Computed values

With PET-OMat-S (machine-learned potential), we obtain for TiPtCoCu [P21/m] (remark: doubtful: the cell and its end members may not have kept one structure) an E$_{mix}$ (ref. TiPtCu$_{2}$ and TiPtCo$_{2}$, both P21/m) of 21.60 meV/atom.